First-principles data

compound  symmetry  system  functional  result
Pd8Cu  -  (110) thin film, thickness ≈ 12 Å, indexed as {100} in the underlying cubic cell, Ni substituted for the outermost Pd  mBEEF  net moment 0.47 μB/atom
barium tungstate  #15  As atom occupying a W lattice site, 1 in every 4 substituted  r²SCAN  substitution energy 6.07 eV
La6AlBi  #123  Ga atom occupying an Al lattice site, 1 in every 4 substituted  HSE06  density of states within about 0.4 eV of the Fermi level 1.008 states/eV per atom
RaB2SnO6  R-3  neutral Sn vacancy, 40-atom cell  HLE16  net spin moment of the cell 4.001 μB; largest spin moment on one atom 0.485 μB